First-principles data

formula  space group  case  theory  remark  result
HfCo4Ge6  I-42m  -  PET-OMat-S (machine-learned potential)  -  c44 60.25 GPa; Poisson's ratio from the Hill-averaged bulk and shear moduli 0.287; v_L (polycrystal) 5.132 km s⁻¹; v_t (polycrystal) 2.803 km s⁻¹; Θ_D (elastic) 377.2 K
Ag2In2Se3S  Pc  -  HSE06  -  calculated E_gap 1.27 eV
Ga2Al6As5Sb3  Cm  neutral V_As (site 3 of 5), 32-atom cell  r2SCAN  -  calculated energy gap between occupied and unoccupied states 0.000 eV
Y8GaAl2  P-1  neutral Al_i, 33-atom cell  r2SCAN  -  maximum host-atom displacement 0.850 angstrom
YCu4P2  P42/mnm  (001) surface, 3.7 Å film  HSE06  -  calculated E_gap 0.00 eV
MgRh6Si4  P-6m2  Ge_Si (9-fold site), 1 in 12  r2SCAN  -  energy of substitution 1.01 eV
Zr2NiGe2  C2/m  Cu_Ni, 1 in 6  LDA  -  near-Fermi-level density of states (DOS, window half-width ≈ 0.4 eV) 0.532 states/eV per atom
ZrRhSn  P-62c  Ag_Rh (9-fold site), 1 in 12  r2SCAN  -  near-Fermi-level density of states (DOS, window half-width ≈ 0.4 eV) 0.377 states/eV per atom
Ta2Nb5  -  slab cut parallel to the (0001) plane, about 13 Å thick ({111} on the underlying cubic axes), with V for the outermost Ta  HSE06  -  calculated E_gap 0.00 eV
KFeCr2O8  C2/m  -  PBEsol  not the ground state; doubtful  calculated widest band gap in the vicinity of the Fermi level 0.428 eV
Ba4Ti4P7N  I-42m  -  LDA  -  near-Fermi-level density of states (DOS, window half-width ≈ 0.4 eV) 0.230 states/eV per atom
Ba4N2HBr(11-20) slab  R-3m  8.0 Å film  r²SCAN+D3(BJ)-ATM  -  E_surf 0.46 J/m^2
Pb4SSeTe2  C2/m  -  HSE06  -  calculated lowest direct bandgap 1.031 eV
AgCu2  I4/mmm  neutral Ag_Cu, 27-atom cell, Cu-rich  PBEsol  -  E_form -0.10 eV
Ca2TeCl2  P-3m1  Se_Te, 1 in 6  r2SCAN  -  ⟨d_NN⟩ (dopant site, 6-fold coordination) 3.043 angstrom
Hf3CoGe2(001) slab  Pnma  15.4 Å film  HISS  -  calculated E_gap 0.00 eV
Fe3PdNi6(010) slab  P21/m  8.1 Å film  r2SCAN  -  near-Fermi-level density of states (DOS, window half-width ≈ 0.2 eV) 0.732 states/eV per atom; spin polarisation of the electronic states near the Fermi level -66.89 %; highest spin moment of any atom 3.279 μB
SrSiO3  Pna21  -  optB86b-vdW  -  calculated lowest direct bandgap 4.336 eV
ZrHg  P4/mmm  Ta_Zr, 1 in 16  PBEsol  -  near-Fermi-level density of states (DOS, window half-width ≈ 0.4 eV) 0.904 states/eV per atom
La2Co2Si  R-3m  neutral La_i, 35-atom cell  r2SCAN  -  near-Fermi-level density of states (DOS, window half-width ≈ 0.4 eV) 0.941 states/eV per atom
La5NS4  I4/mmm  -  r2SCAN  -  formation energy -2.22 eV per atom
InB4P5  Cm  neutral In-on-P antisite (next to 3 B), 30-atom cell, from the pure elements  PET-OMat-S (machine-learned potential)  -  E_form 3.52 eV
Cd2ZnHg3S3Se3  Cm  -  PBEsol  -  volume 25.8 Å3/atom
Ba4Ge2O  P21/m  Al_Ge (site 1 of 2), 1 in 8  PBEsol  -  near-Fermi-level density of states (DOS, window half-width ≈ 0.4 eV) 0.470 states/eV per atom
Y2PdAg  P4/mmm  -  PBEsol  -  formation energy -0.60 eV per atom
Ga4P3Sb(010) slab  Cm  7.9 Å film  r2SCAN  -  IP 5.34 eV
Ba2Au3Zn4Ge  P-4m2  neutral Au_Zn (site 1 of 3), 30-atom cell  PBEsol  -  near-Fermi-level density of states (DOS, window half-width ≈ 0.4 eV) 0.448 states/eV per atom
In2Te5(II)  -  two-dimensional structure, 2 layers  HSE06+D3(BJ)  -  calculated lowest direct bandgap 1.631 eV
TaCo2  Fd-3m  Re substituting for Ta, 1 in 8  PBEsol  -  near-Fermi-level density of states (DOS, window half-width ≈ 0.4 eV) 1.429 states/eV per atom; spin polarisation of the electronic states near the Fermi level -10.96 %; highest spin moment of any atom 0.323 μB
Pb2RuBiO6  -  slab cut parallel to the (001) plane, about 8 Å thick (on the ordered crystal's own axes), with Sn for the outermost Pb  PBEsol  -  work function Φ 4.79 eV
ScCuSeS  Cm  -  PBEsol  -  one-third of the trace of the high-frequency dielectric tensor 11.99; polarization-averaged long-wavelength refractive index 3.462
WMo3SSe7  Pm  -  GW (G0W0 from r²SCAN)  -  calculated widest band gap in the vicinity of the Fermi level 1.342 eV; calculated energy gap between occupied and unoccupied states 1.342 eV